Simulation summary

crystal	symmetry	method	remark	energy of formation [eV/atom]	expt.
trigonal Ag3Al5	P3m1, trigonal	HSE06 hybrid DFT	-	-0.01	-
tetragonal Sr4Ir4Ga2SiGe	I4mm, tetragonal	vdW-DF-cx	-	-0.64	-
B10N8AsP	C222	PET-OMat-S (machine-learned potential)	-	-0.70	-
tetragonal HfAuN	I4/mmm, tetragonal	MACE-MPA-0 (machine-learned potential)	-	-1.16	-
tetragonal silver aluminum selenide (AgAlSe2)	P42/m, tetragonal	SevenNet-l3i5 (machine-learned potential)	-	-0.60	-
orthorhombic Ca6Pd5Ag	Cmmm, orthorhombic	HSE06 hybrid DFT	doubtful: it includes the strain energy of another functional's geometry	-0.67	-
tetragonal WIr2Ga	P4/mmm, tetragonal	r2SCAN meta-GGA	-	-0.39	-
rhombohedral K4NaAt5	R-3m, rhombohedral	HSE06 hybrid DFT	-	-1.67	-
orthorhombic CaPtH4	Immm, orthorhombic	PET-OMat-S+D3(BJ) (machine-learned potential)	-	-0.52	-
orthorhombic Ga3AlP3As	Pmm2, orthorhombic	DFT (PBEsol)	-	-0.41	-
tetragonal Sc3Ir2Cu	P4/mmm, tetragonal	r2SCAN meta-GGA	-	-0.87	-
monoclinic Au4Ag2Cd3	C2/m, monoclinic	PET-OMat-S (machine-learned potential)	-	-0.11	-
monoclinic Hf2TiN2	C2/m, monoclinic	PET-OMat-S (machine-learned potential)	-	-1.53	-
tetragonal TaV2Ga	P4/mmm, tetragonal	r2SCAN+SOC	-	-0.18	-
monoclinic Ba3CaZn4Sn4	C2/m, monoclinic	SevenNet-l3i5 (machine-learned potential)	-	-0.53	-
HgZn4STe4	Imm2	r2SCAN meta-GGA	-	-0.53	-
trigonal Ba3As2O2Se6	P-3m1, trigonal	r2SCAN meta-GGA	-	-1.48	-
monoclinic SrGeN2	P21/c, monoclinic	PET-MAD-S 1.6 (machine-learned potential)	-	-0.74	-
tetragonal Nb4Ru5Zn	P4/mmm, tetragonal	HSE06 hybrid DFT	doubtful: it includes the strain energy of another functional's geometry	-0.41	-
monoclinic Mo2Re2S5Te3	Pm, monoclinic	DFT-LDA	doubtful: it includes the strain energy of another functional's geometry	-0.51	-
trigonal InGaSe2	P3m1, trigonal	PBEsol+D3	doubtful: it includes the strain energy of another functional's geometry	-0.51	-
orthorhombic TeSeO4	Pmc21, orthorhombic	MACE-MPA-0+D3(BJ) (machine-learned potential)	doubtful: it relaxed to a cell whose proportions differ from the given one's by over 8%	-1.06	-
monoclinic Hf2Ta2TeS3Se4	Cm, monoclinic	PET-MAD-S 1.6 (machine-learned potential)	doubtful: it includes the strain energy of another functional's geometry	-1.23	-
orthorhombic LaAgZn2	Pnma, orthorhombic	HSE06 hybrid DFT	doubtful: it includes the strain energy of another functional's geometry	-0.33	-
hexagonal Nb4Ag3	P6/mmm, hexagonal	r2SCAN+rVV10	-	0.31	-
cubic ruthenium dioxide (RuO2)	Pa-3, cubic	r2SCAN meta-GGA	-	-1.16	RuO2 (P42/mnm): formation enthalpy = -72.8 kcal/mol (298 K)
tetragonal NbNiAl2	I-4m2, tetragonal	DFT-LDA	doubtful: it includes the strain energy of another functional's geometry	-0.26	-
tetragonal Pt12SiGe3	P-42m, tetragonal	MS-B86bl	doubtful: it includes the strain energy of another functional's geometry	-0.38	-
tetragonal BaSr3Zn2	P4mm, tetragonal	BEEF-vdW	doubtful: it includes the strain energy of another functional's geometry	-0.17	-
monoclinic CdGa2SnO6	C2/c, monoclinic	DFT-LDA	doubtful: it includes the strain energy of another functional's geometry	-1.76	-
InSiS3	C2/m	PET-OMat-S+D3(BJ) (machine-learned potential)	-	-0.65	-
monoclinic HfZr3S6Se2	P2/m, monoclinic	r2SCAN+rVV10	-	-1.80	-